Calculated properties

Task: estimate the a hydrogen-like model (on r2SCAN+rVV10's band mass) result for substitutional Zr on the Al site in Sr3AlSb3 (#64) (remark: a hydrogen-like estimate).
Answer: Zr's donor level below the conduction-band bottom, by HSE06 0.03 eV and defect's deepest level by HSE06, from the nearer band edge 0.03 eV